First-principles data

Crystal & Space group & Case & Method & Volume [Å³/atom] \\
\hline
C12H16CdN2S8 & C2/m & - & r2SCAN+D3(BJ)-ATM & 13.7 \\
orthorhombic La2YBiTe2 (lanthanum yttrium bismuth telluride) & Imm2 & ε_[001] = -1.2%, uniaxial & HSE06 & 32.9 \\